Within DFT (r2SCAN), the (100) surface of Ti2Ag3 in P4/nmm (5.0 Å film) (remark: doubtful) is found to have a surface energy per unit area of 1.55 J/m². Cadmium substituting for titanium (CdTi) in Ti₄O₅ in I4/m (1 in 16) was studied in DFT (LDA) (remark: doubtful: it includes the strain energy of another functional's geometry), where its substitution energy equals 5.43 eV. ZrSn₃Se₆Te₂ in P1 was studied in HSE06+D3(BJ), where its calculated band gap Eg equals 0.00 eV. Ag₅Al₄ in I4/mmm was studied in SG4, where its N(E) within ~0.4 eV of EF equals 0.344 states/eV per atom. Within hybrid DFT (HSE06), the Al₅As₃Sb₂(112̄0) surface in R3m (8.3 Å film) is found to have an average nearest-neighbour interatomic distance of 2.481 Å, a distance between the top and bottom atomic planes of the slab of 7.215 Å and a shortest interatomic distance d_min of 2.422 Å. Within DFT-PBEsol, zinc substituting for aluminum (ZnAl) in La₂FeAlO₆ in C2/m (1 in 4) (remark: not the ground state) is found to have a substitution energy of 4.58 eV. A neutral boron vacancy defect (VB) (site 1 of 5) in Al₃B₅N₅P₃ in Cm (32-atom cell) was studied in r2SCAN+D3(BJ) (remark: doubtful: the cell, or its vacuum, may be too small for this result), where its mean outward displacement of first-shell atoms from the defect site equals 0.672 Å and its largest displacement magnitude among host-lattice atoms equals 0.868 Å. Ba₂TiMnSe₆ in P3̄m1 was studied in DFT (r2SCAN) (remark: not the ground state), where its net magnetic moment μ equals 0.29 μB per atom. Within DFT-PBEsol, indium substituting for tin (InSn) in Zr₅SnSb₂ in C2/c (1 in 4) is found to have a N(E) within ~0.4 eV of EF of 0.775 states/eV per atom. Within DFT (r2SCAN), Ni₆Pd₂Sn₃Sb in Pmm2 is found to have a calculated band gap Eg of 0.00 eV. Ni3Fe2Co in P1 was studied in MACE-MPA-0 (machine-learned potential), where its atomic volume equals 11.3 Å³/atom. the Pt₃Pd₂Cu(101̄0) surface in P3̄m1 (9.4 Å film) was studied in SCAN+rVV10, where its calculated band gap Eg equals 0.00 eV.